DFT results

scalar-relativistic PBE0 predicts that a pair of neutral In and Pt atoms in vacuum (lowest state found, E(AB) − E(A) − E(B)) (remark: not checked against measurements; lacks spin-orbit coupling, which matters here) has an interaction energy (1.1 Å apart) of 195.2 eV, an interaction energy (1.2 Å apart) of 126.2 eV, an interaction energy (1.3 Å apart) of 81.78 eV, an interaction energy (1.4 Å apart) of 52.22 eV, an interaction energy (1.5 Å apart) of 32.52 eV and an interaction energy (1.6 Å apart) of 19.57 eV.

PBE0-D3(BJ)//ωB97X-D3(BJ) predicts that gaseous CHCl2I (name: dichloroiodomethane) (remark: not checked against measurements) has a vertical electron affinity of 0.27 eV and an adiabatic electron affinity (the anion is in loosely held pieces) of 1.62 eV.

r2SCAN with semicore states gives an O atom (bonded to 1 In, 2 Ga and 1 Zn at 1.86 to 2.25 Å) in amorphous phase of In-Ga-Zn-O with 2:3:1 cation stoichiometry (defect-free, melt-quenched sample 1) (remark: such values missed their lab check; a learned potential made the glass) a quadrupole coupling C_Q of ¹⁷O of -1.96 MHz.

HSE06 on r2SCAN geometries gives an H atom (neighbours In at 1.88 Å (which has 5 O), In at 1.93 Å (4 O); nearest O at 2.52 and 2.66 Å) at interstitial H (charge -1; as H on metal; nearest metals In at 1.9 Å, In at 1.9 Å, In at 2.9 Å, Zn at 3.3 Å and Ga at 3.4 Å) in amorphous phase of In-Ga-Zn-O with 2:1:1 cation stoichiometry (remark: such values missed their lab check, which had only other elements; a learned potential made the glass; usually not the lowest form at this charge) a quadrupole coupling C_Q of ²H of 0.071 MHz and a field-gradient asymmetry η of 0.08.

transition-state theory on optB88-vdW//r2SCAN+rVV10 gives the reaction nPrCOOH → C4H7O2* + H* (by O-H scission, opening one of the surface's Si-O bonds; nPrCOOH = butanoic acid) on amorphous SiO2 with 4.1 OH per nm² (1.45 nm² cell, gas at 10 Pa) (remark: r2SCAN+rVV10 missed its lab check on sticking probabilities; one patch of a glass that a learned potential made; the product can fall back, so it assumes a further step that takes 1 s; the slab has a lower form; with estimated vibrations) a log10 of the net rate per site in s⁻¹, ignoring competing reactions (150 °C) of -7.2, a log10 of the net rate per site in s⁻¹, ignoring competing reactions (250 °C) of -6.8, a log10 of the net rate per site in s⁻¹, ignoring competing reactions (350 °C) of -8.1 and a log10 of the net rate per site in s⁻¹, ignoring competing reactions (450 °C) of -9.0.

rev-vdW-DF2 gives the reaction SiBr2CH3* → CH3* + SiBr2* on Si-terminated Mo3Si(110) (remark: not checked against measurements) a reaction energy (each species adsorbed separately) of 0.39 eV.

binary-encounter-Bethe (BEB) theory on Hartree-Fock orbitals with an ωB97M-V threshold predicts that gaseous FeOBr (name: bromooxoiron) (remark: not checked against measurements; its ionization threshold is unsure; Hartree-Fock's electronic state may differ from DFT's) has a peak total electron-impact ionization cross section of 7.94 Å² and an electron energy at the peak of the ionization cross section of 78 eV.

r2SCAN+rVV10 gives a free-standing (001) film of 6 cation layers cut from brookite (Pbca) TiO2 (indexed on a 9.2 × 5.4 × 5.1 Å cell, with 5 H2O taken up on each face per 50 Å² cell) (remark: not checked against measurements; some molecules are loosely bound and turn easily; sensitive to the arrangement of H) a change from the bulk in the spacing between cation layers 1 and 2 (counted from the face with the higher vacuum level) of -0.4 %, a change from the bulk in the spacing between cation layers 2 and 3 (counted from the face with the higher vacuum level) of 0.0 %, a change from the bulk in the spacing between cation layers 3 and 4 (counted from the face with the higher vacuum level) of -0.3 %, a change from the bulk in the spacing between cation layers 4 and 5 (counted from the face with the higher vacuum level) of 0.5 % and a change from the bulk in the spacing between cation layers 5 and 6 (counted from the face with the higher vacuum level) of -0.6 %.

r2SCAN+rVV10 predicts that the reaction Si-H* + MoO2Cl2 → Si-MoO2Cl* + HCl on H/Si(110) (1 H on each first-layer Si) (in-plane cell area 1.25 nm²) (remark: this method missed its lab check on barriers; a higher saddle may lie on the way; a spin crossing wasn't calculated; from a constrained structure, not a true saddle) has an activation barrier (from the adsorbed state) of 0.88 eV and a transition-state energy (relative to the separated reactants) of 0.53 eV.

HSE06 hybrid DFT gives Ca3Ir4Ge4 (I-43m, No. 217) (r2SCAN lattice parameters and atomic positions) a product ρλ of resistivity and mean free path (constant mean free path) of 28.0 ×10⁻¹⁶ Ω m².

PBEsol ΔSCF on r2SCAN geometries predicts that the point defect Al_Zr in hafnium zirconate (Pc, No. 7) (polar orthorhombic phase, Hf and Zr in alternate (001) planes, charge -1, atom: Al with 6 O at 1.90 to 2.11 Å, part of the defect) (remark: such values missed their lab check, which had only other elements) has a core-level Al 2p binding-energy shift (relative to Al on Hf's site at charge -1) of 0.01 eV.

DFT (PBEsol) predicts that La5RuPb3 (P6_3/mcm, No. 193) (r2SCAN lattice parameters and atomic positions) has a product ρλ of resistivity and mean free path (constant mean free path, along a) of 56.3 ×10⁻¹⁶ Ω m², a product ρλ of resistivity and mean free path (constant mean free path, along c) of 20.7 ×10⁻¹⁶ Ω m² and a product ρλ of resistivity and mean free path (constant mean free path, from the conductivity's mean over directions) of 35.7 ×10⁻¹⁶ Ω m².

r2SCAN+rVV10 gives a surface F atom (bonded to 3 Zn; 3.2 Å below the adsorbate-free surface's top heavy atom) beside reacted HCOOH (split into CHO2 (on Zn) and H (on O)) on fluorinated wurtzite ZnO(10-10), with 11.9 F per nm² (coverage 0.75 per nm²) (remark: the surface is metastable, as it has a lower form; other products may be lower) a shortest bond length F-Zn of 1.96 Å and a longest bond length F-Zn of 2.14 Å.

PBEsol ΔSCF on r2SCAN+rVV10 geometries gives a surface Al atom (bonded to 4 N; 2.7 Å below the surface's top heavy atom; one of 6 alike) of AlN(10-10), with one NH2 on each top Al and one H on each top N (remark: its lab check passed, but had no case like this; its calibration, in a metal, may not carry over) a core-level Al 2p3/2 binding energy (from the vacuum level, calibrated to one measured line) of 77.36 eV.

r2SCAN+rVV10 predicts that HexSH adsorbed on β-Si3N4(0001) with 6.0 F and 6.0 NH per nm² (coverage 0.67 per nm², intact) has a deformation energy of the surface of 0.02 eV, a deformation energy of the adsorbate of 0.03 eV, an interaction energy of the deformed adsorbate and surface of -0.72 eV and a nonlocal dispersion term of the adsorption energy of -0.42 eV.

CCSD(T)//ωB97X-D3(BJ) gives dissociative electron attachment to gas-phase SeCl producing Se⁻ and Cl (remark: not checked against measurements) a thermochemical threshold energy at 0 K of 0.65 eV.